Simulation summary

- C2H12BI3N2 in P21/m: HSE06 hybrid DFT calculated E_gap 1.8 eV
- BaPaPN4 in P21/m, monoclinic: r2SCAN meta-GGA nearest-neighbour P–N distance 1.64 Å, nearest-neighbour Pa–N distance 2.23 Å, nearest-neighbour Ba–N distance 2.76 Å
- Mn2ZrTe4 in C2/m, monoclinic: r²SCAN+rVV10 free-carrier plasma frequency 0.33 eV, Fermi velocity vF (rms) 2.04 ×10⁵ m/s, lowest plasma frequency ωp 0.15 eV, largest intraband plasma frequency 0.48 eV, resistivity–mean free path product along the best axis 527 ×10⁻¹⁶ Ω m²
- CaAg2Si2 in I4/mmm: r2SCAN meta-GGA C11 143 GPa, C12 39.1 GPa, C13 61.7 GPa, C33 153 GPa, C44 49.0 GPa, C66 34.9 GPa